Computed values

amorphous gallium-zinc oxide (5:1 Ga:Zn), Ga atom (bonded to 5 O; 2.40 Å from the defect) at interstitial H (charge -1; as a hydroxyl; nearest metals Zn at 2.4 Å, Ga at 2.4 Å, Ga at 2.9 Å, Ga at 3.1 Å and Ga at 3.6 Å) by LAK on r2SCAN geometries (remark: such values missed their lab check; a learned potential made the glass; metals trap two of the electrons, and in HSE06 such forms are almost never as stable as charge +1; includes a lasting rearrangement of the glass) => ⁷¹Ga C_Q -10.0 MHz